Calculations on Ce incorporated on the Ti sublattice in Cu3Au-type TiPt3 (1 out of 8) with DFT (r2SCAN) yield a density of states within about 0.4 eV of the Fermi level of 0.954 states/eV per atom.

With DFT (PBEsol), we obtain for CrPt3 (P63/mmc) a density of states within about 0.4 eV of the Fermi level of 1.290 states/eV per atom, a spin polarisation near the Fermi level of 53.89 %, a shear modulus (Hill average) of 81.59 GPa, a Young's modulus (Hill average) of 221.8 GPa, an elastic constant C11 of 420.0 GPa and an elastic constant C12 of 191.3 GPa.